First-principles data

Q: What does r2SCAN+rVV10 give for K3CePu2Se6 (space group C2/m)?
A: The n(K 3p) per atom summed over filled states is 6.0, the normalized first moment of the occupied K 3p projected density of states about the VBM is -14.41 eV, the n(Ce 5d) per atom summed over filled states is 1.7, the n(Ce 4f) per atom summed over filled states is 1.2, the normalized first moment of the occupied Ce 4f projected density of states about the VBM is -0.20 eV and the n(Pu 6d) per atom summed over filled states is 2.0.

Task: estimate the r²SCAN result for BaSb₂O₆ (space group Fddd).
Answer: energy above the hull (EAH) 51 meV/atom, cohesive energy per atom 4.71 eV/atom, crystal density 5.69 g cm⁻³ and formation energy E_f calculated with spin–orbit coupling (SOC) -2.016 eV/atom

Task: estimate the r2SCAN+rVV10 result for the francium calcium telluride Fr₂CaTe₂ (space group Ibam).
Answer: electric field gradient Vzz at Te 1.36 ×10²¹ V/m² and EFG asymmetry parameter η at the Te site 0.31

Task: estimate the r²SCAN result for Ca2Mn2N3 (space group C2/m).
Answer: N_3d(EF) of Ca in states/(eV·Ca atom) 0.032, N_3d(EF) of Mn in states/(eV·Mn atom) 0.26 and N_2p(EF) of N in states/(eV·N atom) 0.090